1. HfZr₃O₈ (Pm): LDA (remark: doubtful: it includes the strain energy of another functional's geometry) ΔE_mix vs. Pnma HfO₂ and Pnma ZrO₂ 0.861 meV per atom